Simulation summary

## cubic silicon diarsenide, neutral vacancy on the silicon sublattice (VSi), cell size N_atoms = 24
DFT-r2SCAN results
density of states within about 0.4 eV of the Fermi level: 0.341 states/eV per atom

## orthorhombic SnPb₂Se₃(100) surface (space group Immm, orthorhombic), 8.5 Å thick
DFT-r2SCAN results
ionization potential: 4.63 eV